Computed values

Compound  Symmetry  System  Theory  Result
MgNiN  P4/mmm  (110) surface, 8.8 Å film  HSE06 hybrid DFT  density of states within about 0.2 eV of the Fermi energy 0.157 states/eV per atom; spin polarization near the Fermi level -91.63 %; largest single-site spin moment (m_max) 0.861 μ_B
orthorhombic NbPdSi  Pnma, orthorhombic  (110) face, 9.7 Å thin film  TM  density of states within about 0.2 eV of the Fermi energy 0.660 states/eV per atom
Co₂Pt  -  (001) thin film, thickness ≈ 11 Å, Fe substituted for the outermost Co  DFT (PBEsol)  density of states within about 0.2 eV of the Fermi energy 1.050 states/eV per atom; largest single-site spin moment (m_max) 3.039 μ_B
W5Mo4  C2/m  (100) surface, 14.1 Å film  r2SCAN meta-GGA  density of states within about 0.2 eV of the Fermi energy 0.800 states/eV per atom